AuMgCu2 [P4/mmm, no. 123]
functional: LDA
computed band gap Eg: 0.0 eV

TiSeTe [P63mc, no. 186]
functional: HSE06
computed band gap Eg: 0.0 eV

Al2B3N5 [Imm2]
functional: HSE06
computed band gap Eg: 4.5 eV

1T-manganese diselenide
functional: LAK
computed band gap Eg: 0.0 eV

RbScHgBr6 [P312, no. 149]
functional: HSE06
computed band gap Eg: 3.2 eV

RaSrSe2 [R-3m, no. 166]
functional: HSE06
computed band gap Eg: 3.0 eV

Mg2Zn2S3Te [Amm2, no. 38], -3.6% [010] uniaxial strain, lateral dimensions fixed
functional: PBE0+SOC
computed band gap Eg: 2.7 eV

MgZnSSe [R3m], +3% biaxial strain in the (10-10) plane, other dimensions held
functional: HSEsol
computed band gap Eg: 2.3 eV